First-principles data

| formula | symmetry | case | functional | remark | result |
|---|---|---|---|---|---|
| (11-20) Al6Cu3Rh surface | P3m1 | 8.3 Å thick film | r²SCAN+D3(BJ) | doubtful | density of states within about 0.2 eV of the Fermi level 0.269 states/eV per atom |
| (101) ScSnY surface | P4/nmm | 7.7 Å thick film | PBEsol | - | density of states within about 0.2 eV of the Fermi level 1.693 states/eV per atom |
| (001) Ir6MnTi5 surface | P2/m | 6.6 Å thick film | r²SCAN | not the ground state | density of states within about 0.2 eV of the Fermi level 0.648 states/eV per atom; spin polarisation near the Fermi level 23.43 %; largest spin moment on one atom 3.697 μB |
| (001) NiRh4 surface | Immm | 13.2 Å thick film | PBEsol | - | density of states within about 0.2 eV of the Fermi level 1.746 states/eV per atom |
| CaAu4Ag2 | I4/mmm | (101) surface, 12.8 Å film | rev-vdW-DF2 | - | density of states within about 0.2 eV of the Fermi level 0.311 states/eV per atom |
| (100) Ba3LaO4 surface | I4/mmm | 5.4 Å thick film | r²SCAN | - | density of states within about 0.2 eV of the Fermi level 0.405 states/eV per atom |
| Rh2In2Sn | P-3m1 | (10-10) surface, 3.8 Å film | HISS+SOC | doubtful | density of states within about 0.2 eV of the Fermi level 0.539 states/eV per atom |
| Ge6Nb2Ta | C222 | - | PBEsol | - | density of states within about 0.2 eV of the Fermi level 0.417 states/eV per atom; shear modulus (Hill average) 118.3 GPa; Young's modulus (Hill average) 285.1 GPa; Poisson's ratio (Hill average) 0.205; longitudinal speed of sound in a polycrystal 5.843 km/s; transverse speed of sound in a polycrystal 3.558 km/s |
| (11-20) HfN4Ti2Zr surface | R-3m | 7.8 Å thick film | r²SCAN | - | density of states within about 0.2 eV of the Fermi level 0.474 states/eV per atom |
| (001) Ge6Hf2Ta surface | C222 | 20.7 Å thick film | r²SCAN | - | density of states within about 0.2 eV of the Fermi level 0.364 states/eV per atom |
| (11-20) WC-type HfS surface | - | 11.7 Å thick film | LDA | - | density of states within about 0.2 eV of the Fermi level 0.676 states/eV per atom |
| Cu8Si | I4/mmm | - | SOGGA | - | density of states within about 0.2 eV of the Fermi level 0.291 states/eV per atom |
| (110) C3O2Zr6 surface | C2/m | 14.1 Å thick film | HSE06 | - | density of states within about 0.2 eV of the Fermi level 0.320 states/eV per atom |
| Zr8Cu | I4/mmm | - | vdW-DF3-opt2 | - | density of states within about 0.2 eV of the Fermi level 1.340 states/eV per atom |
| (10-10) Ag2CaIn surface | P63/mmc | 8.2 Å thick film | SOGGA | - | density of states within about 0.2 eV of the Fermi level 0.593 states/eV per atom |
| (110) As4La5S surface | I4/mmm | 6.1 Å thick film | HSE06 | - | density of states within about 0.2 eV of the Fermi level 0.261 states/eV per atom |
| Zr2MnRh | - | (110) film, about 11 Å thick, with Ni for the outermost Mn | optB88-vdW | - | density of states within about 0.2 eV of the Fermi level 0.565 states/eV per atom |
| (110) AlRu2W surface | P4/mmm | 8.4 Å thick film | r²SCAN+rVV10 | - | density of states within about 0.2 eV of the Fermi level 0.767 states/eV per atom |
| (010) Al3Au3La surface | Pmmn | 10.6 Å thick film | HSE06 | - | density of states within about 0.2 eV of the Fermi level 0.379 states/eV per atom |
| (110) Ca2Ga6Zn surface | C2/m | 10.1 Å thick film | WC | - | density of states within about 0.2 eV of the Fermi level 0.369 states/eV per atom |
| (110) Al3Pt surface | Pnma | 7.6 Å thick film | LDA | - | density of states within about 0.2 eV of the Fermi level 0.395 states/eV per atom |
| Ti2Ta | P6/mmm | (10-11) surface, 11.3 Å film | HSEsol | doubtful: the cells may differ in a second way, such as a distortion that only some of them made, so their differences needn't come from the stated change | density of states within about 0.2 eV of the Fermi level 1.124 states/eV per atom |
| (010) B2CoMn surface | Pmc21 | 7.9 Å thick film | r²SCAN | - | density of states within about 0.2 eV of the Fermi level 0.249 states/eV per atom; spin polarisation near the Fermi level 24.27 %; largest spin moment on one atom 3.634 μB |
| Ta3MoSi2 | Fmm2 | (110) surface, 4.3 Å film | r²SCAN | - | density of states within about 0.2 eV of the Fermi level 0.631 states/eV per atom |